DFT results

DFT (r2SCAN) predicts that a sheet of In3GaSe3S has an a-axis length of 3.927 Å, a b lattice parameter of 6.804 Å and a geometric thickness (center to center of the outermost atoms) of 5.215 Å.